Computed values

Task: estimate the r2SCAN+rVV10//rev-vdW-DF2 result for the surface reaction CCHCHO* + O* ⟶ CCHCO* + OH* on the Ru(0001) slab (remark: the same calculation in rev-vdW-DF2 missed its lab check).
Answer: E_act vs. separately adsorbed reactants 1.72 eV

Task: estimate the rev-vdW-DF2 result for the reaction Mo(N(CH3)2)2* + H* → Mo(N(CH3)2)* + HN(CH3)2* on Mo/N-terminated β-Mo2N(001) (remark: this method missed its lab check; the saddle is only one stage's, and another may be higher; DFT didn't follow the whole path).
Answer: E_act vs. separately adsorbed reactants 1.58 eV

Task: estimate the r2SCAN+rVV10//rev-vdW-DF2 result for Ir(CH2CHCHCH2)* + O* -> Ir* + CH2CHCHCH2O* on iridium(211) (remark: the same calculation in rev-vdW-DF2 missed its lab check; the saddle is only one stage's, and another may be higher; a much lower path may exist; DFT didn't follow the whole path).
Answer: E_act vs. separately adsorbed reactants 3.03 eV

Q: What does optB88-vdW//rev-vdW-DF2 give for adsorbed TiF4 + adsorbed Al → adsorbed TiF3 + adsorbed AlF on Al-terminated Al3Ti(110) (remark: the same calculation in rev-vdW-DF2 missed its lab check; the saddle is only one stage's, and another may be higher; DFT didn't follow the whole path)?
A: The E_act vs. separately adsorbed reactants is 0.89 eV.